{"compound": "tetragonal Ba₂AgIn₄Al₃", "space_group": "P4̄m2, #115", "method": "r2SCAN+rVV10", "remark": "doubtful", "DOS near EF (about ±0.2 eV) [states/eV per atom]": 0.336}
{"compound": "trigonal ScY₆GaN₈", "space_group": "P3m1, #156", "method": "SOGGA11-X", "E_onset (α = 10 μm⁻¹) [eV]": 4.063, "reflectivity R(λ = 589 nm) [%]": 15.72, "refractive index at 589 nm": 2.314, "imaginary refractive index (589 nm)": 0.000, "refractive index at 193 nm": 2.648, "imaginary refractive index (193 nm)": 0.919}
{"compound": "orthorhombic CTe₂ (carbon ditelluride)", "space_group": "Cmce, #64", "method": "rVV10", "lowest Γ-point phonon frequency excluding acoustic modes (imaginary reported as negative) [cm^-1]": 30.16}
{"compound": "monoclinic Sc₃Ag₃Te₂Se₄", "space_group": "C2/m, #12", "system": "+3.38% shear strain between [001] and [010]", "method": "HSE06", "theoretical minimum direct band gap [eV]": 1.807, "elastic strain energy [meV atom⁻¹]": 0.913, "shear stress τ [GPa]": 0.369}
{"compound": "monoclinic MgAgAlSe₃", "space_group": "Cm, #8", "system": "-1% uniaxial strain along [010]", "method": "r2SCAN", "me* [m0]": 0.19}
{"compound": "tetragonal GdSH", "space_group": "P4/nmm, #129", "system": "at 4 GPa", "method": "r2SCAN+SOC", "max. atomic spin moment ms [μ_B]": 6.736, "magnitude of the largest atomic orbital magnetic moment [μ_B]": 0.006}
{"compound": "rhombohedral Si₂HfVN₄", "space_group": "R3m, #160", "method": "PET-OMat-S (machine-learned potential)", "cell volume per atom [Å^3/atom]": 9.5}
{"compound": "monoclinic Mg₂CdSn₃O₆", "space_group": "Cm, #8", "system": "+2.25% shear strain between [100] and [010]", "method": "r2SCANh", "theoretical bandgap [eV]": 2.55}